Computed values

| Compound | Symmetry | System | Theory | Remark | Result |
|---|---|---|---|---|---|
| ordered Hg0.25Zn0.75S | P3m1, No. 156 | biaxially strained by -2% in the (10-10) plane | MACE-MPA-0 (machine-learned potential) | - | energy difference ΔE with respect to the unstrained lattice 5.967 meV/atom; average in-plane stress (tensile positive) -2.224 GPa |
| Ti2Si3C5 | P3m1 | +0.5% uniaxial strain along [0001] | DFT-r2SCAN | doubtful: it includes the strain energy of another functional's geometry | energy difference ΔE with respect to the unstrained lattice -0.115 meV/atom |
| cinnabar-type HgSe | P3221 | +2.25% biaxial strain in the (0001) plane | DFT (LDA) | - | energy difference ΔE with respect to the unstrained lattice 4.089 meV/atom; average in-plane stress (tensile positive) 1.154 GPa |
| Al4SnO8 | C2/m | +1.5% biaxial strain in the (001) plane, other dimensions held | rigid-ion Morse (force field) | - | energy difference ΔE with respect to the unstrained lattice 6.614 meV/atom; average in-plane stress (tensile positive) 6.726 GPa |
| MoSTe | R3m, No. 160 | biaxially strained by +2.4% in the (0001) plane | r2SCAN+rVV10 | - | energy difference ΔE with respect to the unstrained lattice 15.21 meV/atom; average in-plane stress (tensile positive) 4.583 GPa |
| YAlTaNbO8 | P2 | +1% uniaxial strain along [010] | SevenNet-0 (machine-learned potential) | - | energy difference ΔE with respect to the unstrained lattice 0.450 meV/atom; stress along the uniaxial loading direction (positive for tension) 1.216 GPa |
| Ag3Ta | Pm-3m, No. 221 | [111] axis strained uniaxially by +3% | EAM (force field) | - | energy difference ΔE with respect to the unstrained lattice 7.057 meV/atom; stress along the uniaxial loading direction (positive for tension) 4.248 GPa |
| NiCo2RuSi8 | P2/m, No. 10 | biaxially strained by +1% in the (001) plane | PET-OMat-S (machine-learned potential) | - | energy difference ΔE with respect to the unstrained lattice 2.044 meV/atom; average in-plane stress (tensile positive) 2.470 GPa |
| zinc-blende GaN | - | biaxially strained by -0.75% in the (001) plane | DFT (LDA) | doubtful: it includes the strain energy of another functional's geometry | energy difference ΔE with respect to the unstrained lattice -4.680 meV/atom |
| MgAg6 | I4/mmm | +1% uniaxial strain along [100], other dimensions held | EAM (force field) | - | energy difference ΔE with respect to the unstrained lattice 0.696 meV/atom; stress along the uniaxial loading direction (positive for tension) 1.220 GPa |
| MnSrSbF | P4/nmm, No. 129 | [001] axis strained uniaxially by -3% | PET-OMat-S (machine-learned potential) | doubtful: it relaxed to a cell whose proportions differ from the given one's by over 8% | energy difference ΔE with respect to the unstrained lattice 3.208 meV/atom; stress along the uniaxial loading direction (positive for tension) -1.297 GPa |
| ordered In0.25Ga0.625Al0.125N | Cm, No. 8 | biaxially strained by +4.5% in the (100) plane | DFT-PBEsol | - | energy difference ΔE with respect to the unstrained lattice 50.48 meV/atom; average in-plane stress (tensile positive) 13.80 GPa |
| ordered CdSe0.5Te0.5 | P-4m2, No. 115 | -2.4% biaxial strain in (001), no Poisson relaxation | PET-OMAD-S+D3(BJ) (machine-learned potential) | - | energy difference ΔE with respect to the unstrained lattice 12.25 meV/atom; average in-plane stress (tensile positive) -2.868 GPa |
| FeB-type NiY | Pnma, No. 62 | under +3.38% shear between [010] and [001] | SevenNet-0 (machine-learned potential) | - | energy difference ΔE with respect to the unstrained lattice 1.180 meV/atom; stress in shear 0.549 GPa |
| demicheleite-(Cl) (BiSCl) | Pnma | +3% uniaxial strain along [010] | PBE+D3(BJ) | - | energy difference ΔE with respect to the unstrained lattice 3.451 meV/atom; stress along the uniaxial loading direction (positive for tension) 1.504 GPa |
| LiAgCl2 | R-3m, No. 166 | [0001] axis strained uniaxially by -1% | MACE-MPA-0+D3(BJ) (machine-learned potential) | - | energy difference ΔE with respect to the unstrained lattice 0.237 meV/atom; stress along the uniaxial loading direction (positive for tension) -0.400 GPa |
| Cu2NiCo | P3m1, No. 156 | biaxially strained by -0.8% in the (0001) plane | EAM (force field) | - | energy difference ΔE with respect to the unstrained lattice 1.561 meV/atom; average in-plane stress (tensile positive) -2.778 GPa |
| orthorhombic Ca2Ge | - | biaxially strained by -1% in the (001) plane | DFT-r2SCAN | - | energy difference ΔE with respect to the unstrained lattice 1.440 meV/atom; average in-plane stress (tensile positive) -0.729 GPa |
| ordered Zr0.6Ti0.4N | C2/m, No. 12 | biaxially strained by -1.5% in the (100) plane | SevenNet-0 (machine-learned potential) | - | energy difference ΔE with respect to the unstrained lattice 8.616 meV/atom; average in-plane stress (tensile positive) -8.307 GPa |
| V2Te3 | R-3, No. 148 | biaxially strained by -1% in the (0001) plane | PET-OMat-S (machine-learned potential) | - | energy difference ΔE with respect to the unstrained lattice 1.121 meV/atom; average in-plane stress (tensile positive) -0.689 GPa |
| GeSi3 | R3m | +2% biaxial strain in the (0001) plane, other dimensions held | GFN1-xTB (tight binding) | - | energy difference ΔE with respect to the unstrained lattice 10.25 meV/atom; average in-plane stress (tensile positive) 3.417 GPa |
| ScZnAlO4 | R3m | -2% biaxial strain in the (0001) plane | PW91 | - | energy difference ΔE with respect to the unstrained lattice 8.763 meV/atom; average in-plane stress (tensile positive) -6.456 GPa |
| ordered Ba0.5Sr0.5HfO3 | Pmm2, No. 25 | biaxially strained by +3% in the (100) plane | SevenNet-l3i5+D3(BJ) (machine-learned potential) | - | energy difference ΔE with respect to the unstrained lattice 26.95 meV/atom; average in-plane stress (tensile positive) 8.955 GPa |
| Sc3HfN4 | Pm-3m, No. 221 | [001] axis strained uniaxially by -1.5% | MACE-MPA-0 (machine-learned potential) | - | energy difference ΔE with respect to the unstrained lattice 3.385 meV/atom; stress along the uniaxial loading direction (positive for tension) -6.487 GPa |
| Sn4Pt | Ccce, No. 68 | [001] axis strained uniaxially by -3% | DFT-r2SCAN | doubtful: the k-mesh, or the interpolation on it, may be too coarse | energy difference ΔE with respect to the unstrained lattice 6.462 meV/atom; stress along the uniaxial loading direction (positive for tension) -2.764 GPa |
| ordered W0.6Mo0.4C | Cm, No. 8 | biaxially strained by -1.5% in the (100) plane | SevenNet-0 (machine-learned potential) | - | energy difference ΔE with respect to the unstrained lattice 8.501 meV/atom; average in-plane stress (tensile positive) -8.769 GPa |
| Sn9Si7 | Cm | +3.6% biaxial strain in the (001) plane, other dimensions held | DFT-r2SCAN | - | energy difference ΔE with respect to the unstrained lattice 28.65 meV/atom; average in-plane stress (tensile positive) 4.154 GPa |
| Y2SiGeO7 | Cm, No. 8 | [010] axis strained uniaxially by -1% | MACE-MPA-0 (machine-learned potential) | - | energy difference ΔE with respect to the unstrained lattice 0.372 meV/atom; stress along the uniaxial loading direction (positive for tension) -0.840 GPa |
| Ni3La7 | P6_3mc, No. 186 | under +3% shear between [11-20] and [0001] | PET-OMAD-S (machine-learned potential) | - | energy difference ΔE with respect to the unstrained lattice 0.199 meV/atom; stress in shear 0.137 GPa |
| delta3-MoN | - | biaxially strained by -1% in the (0001) plane | PET-OMAD-S (machine-learned potential) | - | energy difference ΔE with respect to the unstrained lattice 3.320 meV/atom; average in-plane stress (tensile positive) -5.533 GPa |
| hafnon (HfSiO4) | - | under +1.12% shear between [100] and [001] | DFT-r2SCAN | - | energy difference ΔE with respect to the unstrained lattice 0.489 meV/atom; stress in shear 1.303 GPa |
| Mn3Ir | P63/mmc | +4.5% uniaxial strain along [1-100], other dimensions held | SevenNet-0 (machine-learned potential) | - | energy difference ΔE with respect to the unstrained lattice 30.47 meV/atom; stress along the uniaxial loading direction (positive for tension) 17.46 GPa |